WMoSe4 (space group #164)
functional: HSE06 + spin-orbit coupling
number density of carriers of each sign without doping at 600 K: 4.9e+14 cm^-3

ScSbTe3 (space group #62)
functional: r2SCAN + spin-orbit coupling
remark: The undoped crystal's own electrons and holes change the coefficient by 10 μV/K or more up to 10¹⁸ per cm³ at 600 K and up to 10¹⁹ at 900 K, and the second set's often at heavier doping and lower temperature too. Those values hang on the gap, and on giving electrons and holes the same relaxation time. r2SCAN usually makes a gap too narrow. HSE06 gives these bands a gap of 0.95 eV
number density of carriers of each sign without doping at room temperature: 3.5e+13 cm^-3